Calculated properties

| Compound | Space group | System | Theory | B_0 [GPa] | lab value |
|---|---|---|---|---|---|
| Lu2O3 | R-3c | - | PBE | 150 | Lu2O3 (Ia-3): bulk modulus = 139 GPa (293 K) |
| Ca₃Al₂B₁₄ | I4/mmm, no. 139 | spin-restricted | r2SCAN | 136 | - |
| ScTaBe₂B₂ | P6̄m2, no. 187 | - | r2SCAN | 178 | - |
| K₂Zr(PO₄)₂ | P3̄, no. 147 | - | r2SCAN+rVV10 | 45 | - |